The (001) surface plane of V16Cd8C11 (space group P2/m, #10) was studied in DFT (r2SCAN), where its E_surf equals 0.66 J/m^2.
Within DFT (r2SCAN), the (10-11) surface plane of Ca4Ga6O12(O2) (space group R3m, #160) (remark: may be polar) is found to have an E_surf of 1.24 J/m^2.
The (0001) surface plane of Na2PtAl2 (space group R-3m, #166) was studied in DFT (r2SCAN), where its E_surf equals 0.24 J/m^2.
The (010) surface of CuGaSi2O6 (space group C2/c) was studied in DFT (r2SCAN), where its E_surf equals 1.23 J/m^2.
Within r2SCAN+rVV10, the (100) surface plane of Cs2Sr3Ti4O11F2 (space group Fmm2, #42) is found to have an E_surf of 0.18 J/m^2.
Within r2SCAN+rVV10, the (010) surface plane of PbCdBr4 (space group P212121, #19) is found to have an E_surf of 0.28 J/m^2.
Within DFT (r2SCAN), the (112) surface plane of Fe7Al (space group I4/mmm, #139) is found to have an E_surf of 2.44 J/m^2.
Within DFT (r2SCAN), the (103) surface plane of ScCo2B2 (space group I4/mmm, #139) (spin polarization neglected) is found to have an E_surf of 2.33 J/m^2.
Within DFT (r2SCAN), the (111) surface of Y5Ni10Al2 (space group Cm) (no spin) is found to have an E_surf of 1.71 J/m^2.
Within DFT (r2SCAN), the (110) surface plane of FeCo (space group Fd-3m, #227) is found to have an E_surf of 2.55 J/m^2.
The (100) surface plane of LiBi3O3SIF (space group P21/m, #11) was studied in r2SCAN+rVV10 (remark: perhaps lowered by a distortion), where its E_surf equals 0.59 J/m^2.
Within DFT (r2SCAN), the (010) surface plane of Pd2AlO6 (space group Cmmm, #65) is found to have an E_surf of 0.72 J/m^2.
Within r2SCAN+rVV10, the (0001) surface plane of Na3Bi4Te8 (space group P-3m1, #164) is found to have an E_surf of 0.20 J/m^2.
Within DFT (r2SCAN), the (011) surface plane of Mg23HgN16 (space group P1, #1) is found to have an E_surf of 1.55 J/m^2.
The (102) surface plane of ThSnTe3 (space group Pnma, #62) was studied in r2SCAN+rVV10, where its E_surf equals 0.19 J/m^2.
Within DFT (r2SCAN), the (101) surface plane of Zn3GaO4 (space group I-42m, #121) is found to have an E_surf of 0.60 J/m^2.